Calculated properties

According to PBEsol ΔSCF on r2SCAN+rVV10 geometries, a C atom (bonded to H and 2 C, and to 2 Ta of the surface) of intact adsorbed acetylacetone (enol) on pristine Ta(110) (adsorption density 0.81 nm⁻²) (remark: not checked against measurements) has a core-level C 1s binding-energy shift (relative to C bonded to H and 2 C in gaseous Hacac, after adding the adsorbate-free surface's work function) of -0.95 eV.
According to RPBE//r2SCAN+rVV10, the reaction O(surface) + H2S(g) → S(surface) + H2O(g) on initially bare anatase TiO2(001), after replacing 5.5 O per nm² by S (1.28 nm² cell) (remark: not checked against measurements; the starting surface has a lower form) has a mean differential reaction energy over the coverage step from 3.1 per nm² to this coverage of 0.18 eV.
According to HSE06 hybrid DFT, the vacancy–yttrium complex (VO–YZr) in zircon (ZrSiO4) (charge 0, spin 1/2, about Cs symmetry, nucleus: Si with 3 O at 1.61 to 1.62 Å, with the most spin) (remark: this charge is never the stable one) has an atomic spin population (Voronoi partitioning) of 0.549 electrons, a s-orbital spin population in the atom's PAW sphere of 0.060 electrons, a N_p↑ − N_p↓ in the atom's PAW sphere of 0.118 electrons and a d contribution to the site's PAW-sphere spin magnetisation of 0.026 electrons.
At the r2SCAN meta-GGA level, interstitial Ti in amorphous La2O3 (net charge +4, mean of the cells) (remark: a learned potential made the glass) shows a Q_Bader(Ti) at the initial minimum of the migration path of 2.25 e, a M_tot at the migration IS of 0.0 μ_B, a first-neighbor distance of Ti at the starting point of the migration path of 1.81 angstrom and an E_strain of the glass (initial state of migration) of 7.06 eV.